Simulation summary

| Crystal | System | Method | Remark | Result |
|---|---|---|---|---|
| α-cristobalite SiO2(101) with 4.9 single silanols per nm² | band of the bend of OH bonded to Si (mixed with the Si-O stretch of OH bonded to Si; motion of the slab's own bonds; 2 modes per cell) at the reacting site after the step O-MoOCl3* + H → O-MoOCl2* + HCl (earlier: MoOCl4 binds at O-H and loses Cl as HCl), 1.6 nm² cell | rev-vdW-DF2 | not checked against measurements; the product may have lower forms | IR intensity per cell from the dynamic dipole normal to the surface 260 km/mol |
| aminated monoclinic HfO2(001), with 3.8 bridging NH2 and 3.8 bridging OH per nm² | Co atom (in C7H5CoO2; bonded to 7 C) of reacted CoCp(CO)2 (turned into C7H7CoNO2 (with NH2 from the slab, on Hf)), coverage 0.95 per nm² | r2SCAN ΔSCF on r2SCAN+rVV10 geometries | its lab check passed, but had no case like this; the surface is metastable, as it has a lower form; its calibration, in a metal, may not carry over; other products may be lower; less sure for a transition metal in a compound | BE(Co 2p3/2) relative to E_vac of the surface prior to adsorption (single-line experimental calibration) 784.13 eV |